Crystal; Symmetry; Functional; Modulus of the Gd atomic spin moment with SO coupling [Bohr magnetons]
rhombohedral GdLuSb2; No. 166; r2SCAN+rVV10; 7.04